Calculated properties

structurally rearranged, initially clean (001) face of monoclinic ZrO2 that has adsorbed 16.8 HF molecules per square nanometer, removal of one surface atom as ZrF4(g), 1.07 nm² surface cell by RPBE//r2SCAN+rVV10 (remark: not checked against measurements; a rebuilt layer, which a real surface needn't reach; an upper bound) => ΔE_rem (minimum over sites found, any ligands supplied by the surface) 0.87 eV
amorphous In-Ga oxide (In:Ga = 1:5), O atom (neighbours Ga at 1.81 Å (which has 4 O), Ga at 1.88 Å (5 O), In at 2.16 Å (5 O); 2.51 Å from the defect) at an O vacancy holding one H (charge -1; as H on metal; the missing O was bonded to 1 In and 2 Ga; nearest metals Ga at 1.3 Å, Ga at 2.0 Å, In at 2.2 Å, Ga at 3.5 Å and Ga at 3.6 Å) by r2SCAN ΔSCF (remark: not checked against measurements; a learned potential made the glass; metals trap two of the electrons, and in HSE06 such forms are almost never as stable as charge +1; without the cell's charged background, about 0.2 eV higher per unit of positive charge) => O 1s core-level binding energy shift relative to the O average in the defect-free film -0.49 eV
interstitial F in the Mo(111) subsurface, F areal density 1.9 nm⁻², energetically preferred site between 2.15 and 4.3 Å deep by r2SCAN+rVV10 on rescaled rev-vdW-DF2 geometries (remark: the same calculation in rev-vdW-DF2 missed its lab check on pure metals) => F absorption energy relative to gas-phase HF − ½ H2 (negative = exothermic) 3.72 eV, energy relative to adsorbed F 5.45 eV
gaseous CoCp(vtms), name: (cyclopentadienyl)(vinyltrimethylsilane)cobalt by G0W0@ωB97X-D3(BJ)//ωB97X-D3(BJ) (remark: not checked against measurements) => electron binding energy of occupied level 31, numbered downward from the highest with degenerate levels taken together 16.0 eV, electron binding energy of occupied level 32, numbered downward from the highest with degenerate levels taken together 17.2 eV, electron binding energy of occupied level 33, numbered downward from the highest with degenerate levels taken together 17.7 eV, electron binding energy of occupied level 34, numbered downward from the highest with degenerate levels taken together 18.9 eV, electron binding energy of occupied level 35, numbered downward from the highest with degenerate levels taken together 21.9 eV, electron binding energy of occupied level 36, numbered downward from the highest with degenerate levels taken together 22.2 eV
product complex for the gas-phase protonolysis reaction GeCl2(NH2)2 + NH3 → GeCl(NH2)3 + HCl, calculated as a singlet by r2SCAN-D4//ωB97X-D3(BJ) (remark: not checked against measurements) => enthalpy at 298 K with respect to the infinitely separated reactants 17.2 kJ/mol
the reaction SiH3Cl* → SiH2Cl* + H* on Si-terminated IrSi(011) (axes b < a < c) precovered with 8.9 Cl per nm², 1.57 nm² cell by harmonic transition-state theory on optB88-vdW//rev-vdW-DF2 (remark: the same calculation in rev-vdW-DF2 missed its lab check on clean surfaces' barriers; the saddle has no imaginary mode on a rigid slab; DFT didn't follow the whole path) => base-10 logarithm of the forward reaction rate constant in s⁻¹ at 200 °C 5.4, base-10 logarithm of the forward reaction rate constant in s⁻¹ at 300 °C 6.3, base-10 logarithm of the forward reaction rate constant in s⁻¹ at 400 °C 7.0
a-SiO2 surface at a coverage of 4.1 OH/nm², band of the Si-O stretch of OH bonded to Si (the lower in wavenumber of 2 such; one mode per cell) at the reacting site before the step O-H* + O-Ru(EtCp)* → (O)2Ru* + EtCpH (earlier: Ru(EtCp)(dmpd) binds at O-H and loses dmpd as Hdmpd; dmpd = 2,4-dimethylpentadienyl), cell area 1.5 nm² by DFT-PBEsol (remark: one small patch, and a learned potential made the glass) => average length of the stretching bonds 1.651 Å
Ir in Fm-3m, cleavage through a sheet of W on Ir sites in the (111) plane, 3.91 W per nm² or 1 per 4 primitive cells of the plane, neutral cell, cut between atomic planes 2.22 Å apart by r2SCAN+rVV10 on r2SCAN geometries (remark: not checked against measurements) => Griffith work of fracture after relaxation (both fracture surfaces together) 6.16 J/m^2
gas-phase ion-pair formation e⁻ + MoCpMe(CO) → MoMe(CO)⁺ + Cp⁻ + e⁻ by CCSD(T)//ωB97X-D3(BJ) (remark: not checked against measurements; some of this molecule's thresholds have a large triples correction; a ground state's spin is unsure) => thermochemical threshold at 0 K 9.17 eV
amorphous indium titanium oxide (In:Ti = 5:1 in atomic ratio) with interstitial hydrogen, average over sites, Fermi energy at the conduction band bottom, with respect to ½H2 by HSE06 (relaxed in HSE06) (remark: a learned potential made the glass; not checked against measurements; single trapped electrons weren't searched, and may be lower in hybrids) => ΔE_f (charge +1) -0.70 eV, ΔE_f for q = -1, considering only hydridic H for q = -1 1.07 eV
hydroxylated anatase TiO2 (001) facet with 4.7 singly coordinated OH groups per nm², Mo atom (bonded to 6 F, and to O of the surface) of intact adsorbed MoF6, at a coverage of 0.78/nm² by r2SCAN ΔSCF on r2SCAN+rVV10 geometries (remark: not checked against measurements; the real surface's full reconstruction is left out; at best metastable, as a reacted form is lower; less sure, as electrons probably drifted into a level that the hole pulls down; less sure for a transition metal in a compound) => Mo 3d5/2 chemical shift referenced to the molybdenum atom bonded to 6 F in the free MoF6 molecule -3.33 eV, final-state term of ΔBE(Mo 3d5/2) vs. gas-phase MoF6 (reference Mo bonded to 6 F) -2.51 eV
monoclinic HfO2 in No. 14, silicon–carbon defect pair (Si_Hf–C_O), on O bonded to 4 Hf at 2.20 Å on average, magnetization 0 μB per cell at charge 0 and 1 μB per cell at charge -1 by DFT-r2SCAN (remark: it has rearranged away from the named sites; one charge is never the lowest (negative U); a lower electronic state was found; one vibration describes it poorly; such values missed their lab check) => Huang–Rhys factor on the q = 0 potential energy surface, starting from the q = -1 structure 39, ħω_eff, charge state q = 0, along the 0/-1 configuration coordinate 43 meV, ħω_eff, charge state q = -1, along the 0/-1 configuration coordinate 35 meV
one vanadium atom on free-standing monolayer 1H-WS2 with oxygen in place of one sulfur of the upper face by RPBE on r2SCAN+rVV10 geometries (remark: the same calculation in r2SCAN+rVV10 missed its lab check) => E_ads at the most favorable site, referenced to the isolated atom, positive for binding 1.55 eV, ΔE_TS for atom permeation, referenced to the gas-phase atom 1.79 eV, energy of the most strongly bound site measured from the adatom state on the pristine sheet 0.00 eV, energy difference between the penetration transition state and an adatom on the pristine sheet, positive if the transition state is higher 3.34 eV
Si–Br bond-breaking reaction of Si(SiH3)3–Br, a cluster model for Si following halogen-based etching, with OH⁻(aq), without additional explicit water molecules, etchant 1 mol L⁻¹, direct path (no adduct) by PBE0-D3(BJ)/SMD//B3LYP-D4 (remark: this method missed its lab check; with so few waters the separated reactants lie too high, so the etchant seems too reactive) => G_rel of the reactant complex (RC) at 25 °C, with the infinitely separated reactants set to zero 18.2 kJ/mol, Gibbs free energy change from the separated reactants to the product complex at 25 °C -134.0 kJ/mol
Rh(111) with no preadsorbed species, band of the antisymmetric C-H stretch of CH3 bonded to Al (2 modes per cell) at the reacting site after the step AlMe3 → AlMe2* + Me*, cell area 1.0 nm² by rev-vdW-DF2 (remark: such values missed their lab check in r2SCAN+rVV10; the product may have lower forms) => intensity-weighted mean harmonic frequency 3014 cm-1
gaseous W(CO)5(py), name: pentacarbonyl(pyridine)tungsten by ωB97M-V//ωB97X-D3(BJ) => W 5d weight in the hole orbital created by vertical ionization 61 %, O 2p weight in the hole orbital created by vertical ionization 19 %, C 2p weight in the hole orbital created by vertical ionization 17 %, r_rms (ionized orbital, vertical ionization) 2.0 Å
amorphous In-Ga-Zn oxide (In:Ga:Zn = 2:3:1), O atom (bonded to 1 In and 2 Ga; 3.08 Å from the defect) at an O vacancy holding one H (charge -1; as H on metal; the missing O was bonded to 1 In, 2 Ga and 1 Zn; nearest metals Ga at 1.6 Å, Ga at 1.8 Å, Zn at 2.5 Å, In at 2.8 Å and Ga at 3.3 Å) by DFT-r2SCAN (remark: such values missed their lab check; a learned potential made the glass; metals trap two of the electrons, and in HSE06 such forms are almost never as stable as charge +1) => ¹⁷O quadrupolar coupling constant C_Q 5.55 MHz, EFG tensor asymmetry 0.79
α-Ga2O3 (R-3c) with Sn/(Sn+Ga) = 6.25% (2.6×10²¹ cm⁻³), neutral dopants arranged periodically, fixed undoped r2SCAN cell, without spin-orbit interaction by LAK on r2SCAN geometries (remark: the same calculation in HSE06 missed its lab check) => optical effective mass along the c axis (undoped host, rigid bands, same electron concentration) 0.559 m_0, m*_opt ⊥ c (undoped host, rigid bands, same n) 0.521 m_0
wurtzite GaN in No. 186, zinc–aluminum defect pair (Zn_Ga–Al_Ga), N↑ − N↓ equivalent to 1 μB at q = 0 and 0 μB at q = -1 by DFT-HSE06 (remark: from an extrapolated curve; such barriers missed their lab check, and real ones can be far lower) => ΔE_b for hole capture, q = -1 (classical, from potential energy curves along the configuration coordinate) 0.00 eV, Marcus barrier for hole capture in charge state -1 0.01 eV
Nb4N3 in No. 139, O bound to the Nb vacancy, the lowest of the inequivalent Nb sites, O next to 5 Nb, host N displaced off the lattice sites by DFT-r2SCAN => QTAIM atomic charge q(O) -1.36 e, volume of the O atom's Bader basin 10.9 Å3
gaseous MoMeCl3, name: trichloro(methyl)molybdenum by binary-encounter-Bethe (BEB) theory on G0W0 levels//ωB97X-D3(BJ) (remark: not checked against measurements) => total electron ionization cross section at 10 eV 0.146 Å², total electron ionization cross section at 12 eV 0.482 Å², total electron ionization cross section at 15 eV 2.81 Å², total electron ionization cross section at 20 eV 7.47 Å², total electron ionization cross section at 30 eV 13.4 Å², total electron ionization cross section at 50 eV 17.9 Å²
NiSi2 in No. 225, randomly distributed substitutional Cl on Si sites, concentration 9% on the silicon sublattice, 5.8 per 100 sites overall by LDA on PBEsol geometries (remark: many defects may have changed form on relaxing) => N(E_F) 0.29 states/(eV atom)
initially bare GaAs(110), after adsorbing 13.3 F per nm², reaction HF(g) → F(surface) + 1/2 H2(g), 1.35 nm² cell by r2SCAN+rVV10 (remark: this method missed its lab check on metals; a rebuilt layer, which a real surface needn't reach) => integral reaction energy at this coverage, averaged from zero coverage -0.73 eV
the third transition state in the aqueous cleavage of the Si-Si bond of Si(SiH3)(OH)2-SiH3 (a cluster model of silicon) by F⁻, 2 further explicit waters, etchant at 1 mol/L, associative path; at this point: H transfer by ωB97M-V/SMD//B3LYP-D4 => IAO partial charge of the central Si 1.56 e, charge of the departing Si atom in the intrinsic atomic orbital basis -0.11 e
Ba+Ta co-substituted Hf0.5Zr0.5O2 with the tetragonal P42/nmc structure (cation-site fractions: 3.12% Ba, 6.25% Ta), zero stress, one Zr15Hf14Ta2BaO64 special quasirandom structure (SQS) by r2SCAN+rVV10 (remark: the tetragonal cell is distorted, and is tetragonal only on average) => ⟨Z*⟩ of Ta 6.15 e, ⟨Z*⟩ of Hf 5.28 e, ⟨Z*⟩ of Zr 5.38 e, ⟨Z*⟩ of Ba 2.87 e, ⟨Z*⟩ of O -2.65 e
a-In–Ga–Zn–O with cation ratio In:Ga:Zn = 2:1:3, Ga atom (bonded to 4 O; 2.63 Å from the defect) at interstitial H (charge -1; as a hydroxyl; nearest metals Ga at 2.3 Å, Zn at 2.6 Å, Ga at 2.6 Å, In at 2.8 Å and In at 2.8 Å) by LAK on r2SCAN geometries (remark: such values missed their lab check; a learned potential made the glass; metals trap two of the electrons, and in HSE06 such forms are almost never as stable as charge +1; includes a lasting rearrangement of the glass) => nuclear quadrupole coupling constant C_Q of ⁷¹Ga 9.4 MHz
polar orthorhombic (Pca21) ZrO2 with Ho on 6.25% of the cation sites and compensating vacancies on 1.56% of the O sites, stress-free, one quasi-random Zr30Ho2O63 cell by DFT-HSE06 (remark: not checked against measurements) => bulk modulus K (VRH) 203 GPa, arithmetic mean of the Voigt and Reuss shear moduli 99 GPa
isolated Zr adatom at the A-type step (square microfacet) of Os(0001) by transition-state theory on RPBE with r2SCAN+rVV10's prefactor (remark: the same calculation in r2SCAN+rVV10 missed its lab check on barriers) => edge-diffusion jump rate per path along the base of the step at 25 °C 6.5 s⁻¹, edge-diffusion jump rate per path along the base of the step at 100 °C 1500 s⁻¹, edge-diffusion jump rate per path along the base of the step at 250 °C 690000 s⁻¹, edge-diffusion jump rate per path along the base of the step at 400 °C 2.1e+07 s⁻¹
the gas-phase ion-pair formation e⁻ + Mn(SiH3)(CO)5 → Mn(SiH3)(CO)4⁻ + CO⁺ + e⁻ by ωB97M-V//ωB97X-D3(BJ) (remark: not checked against measurements; far from the other functionals) => thermochemical threshold at 0 K 13.62 eV
the third transition state in the aqueous cleavage of the Si-O bond of SiF3-OSiF3 (a cluster model of SiO2) by water (helped by H3PO4), 3 further explicit waters, etchant at 1 mol/L, associative path; at this point: Si-O breaks and H transfer by ωB97M-V/SMD//B3LYP-D4 => Wiberg index of the scissile Si–O bond to the leaving group 0.21, IAO partial charge of the central Si 2.07 e, charge of the departing O atom in the intrinsic atomic orbital basis -0.97 e
interstitial H near the interface of amorphous Al2O3 on amorphous SiO2, 3.0 Å into the amorphous Al2O3 from interface 1, bonded to 1 O at charge +1, bonded to 2 Al at charge -1 by DFT-r2SCAN (remark: one site in one model; a metastable level in HSE06; includes a wider rearrangement of the stack; the H stays a proton, with its electrons on the stack's own atoms; its depth differs with its charge; the same calculation in HSE06 missed its lab check) => E_t − E_v (+1/0), a-Al2O3 3.95 eV
gas-phase protolysis Hf(N(CH3)2)3Cp + HCl → Hf(N(CH3)2)2CpCl + HN(CH3)2 by PW6B95-D3(BJ)//ωB97X-D3(BJ) (remark: the same calculation in ωB97M-V missed its lab check on transition metals' reaction enthalpies) => enthalpy of reaction at 298 K -117.6 kJ/mol